1. Ti2Al3Ir3 in R-3m: HSE06 hybrid DFT incompressibility 195 GPa
2. Zn4HgSe4Te in No. 160: MACE-MPA-0+D3(BJ) (machine-learned potential) incompressibility 54 GPa